Computed values

Q: What does r2SCAN+rVV10 on rescaled r2SCAN geometries give for the bound Br–vacancy pair, with the vacancy on the Ru site, in Ru2Al3 (space group I4/mmm, tetragonal) (Br next to 4 Ru and 5 Al, one Al atom moved from its own site to a site of Ru) (remark: not checked against measurements; the small cell strains the interstitial, raising its energy)?
A: The binding energy Eb between the vacancy and the Br interstitial (zero-point vibrations omitted, positive if binding is favourable) is 4.65 eV and the Eb(Br–vacancy) for interstitial Br (positive = bound, incl. r²SCAN ZPE) is 4.66 eV.

Q: What does RPBE on rescaled r2SCAN geometries give for the bound Br–vacancy pair, with the vacancy on the Au site, in AuAl2 (space group Fm-3m, cubic) (Br next to 8 Al) (remark: not checked against measurements; the lowest interstitial has a host atom off its site, which may take a high barrier to reach; in the undisturbed crystal it would dissolve less, bind to vacancies much more strongly and perhaps move faster)?
A: The binding energy Eb between the vacancy and the Br interstitial (zero-point vibrations omitted, positive if binding is favourable) is 2.63 eV and the Eb(Br–vacancy) for interstitial Br (positive = bound, incl. r²SCAN ZPE) is 2.64 eV.

Q: What does RPBE on rescaled r2SCAN geometries give for the bound Br–vacancy pair, with the vacancy on the N site, in ZrN (space group Fm-3m, cubic) (Br next to 6 Zr and 12 N) (remark: not checked against measurements; the small cell strains the interstitial, raising its energy)?
A: The binding energy Eb between the vacancy and the Br interstitial (zero-point vibrations omitted, positive if binding is favourable) is 5.53 eV and the Eb(Br–vacancy) for interstitial Br (positive = bound, incl. r²SCAN ZPE) is 5.53 eV.

Q: What does r2SCAN+rVV10 on rescaled r2SCAN geometries give for the bound Br–vacancy pair, with the vacancy on the Ta site, in TaN (space group P-6m2, hexagonal) (Br next to 6 N and 7 Ta) (remark: not checked against measurements; the small cell strains the interstitial, raising its energy)?
A: The binding energy Eb between the vacancy and the Br interstitial (zero-point vibrations omitted, positive if binding is favourable) is 7.54 eV and the Eb(Br–vacancy) for interstitial Br (positive = bound, incl. r²SCAN ZPE) is 7.56 eV.